Calculated properties

At the r²SCAN+rVV10 level, trigonal LiCrSn2Se6 [P-31m] shows a hole mass in the heaviest direction of 5.38 mₑ, a holes' distance to the next band at their edge of 0.17 eV, an electrons' least distance to the next band, among the states near their edge of 0.10 eV and a holes' least distance to the next band, among the states near their edge of 0.06 eV.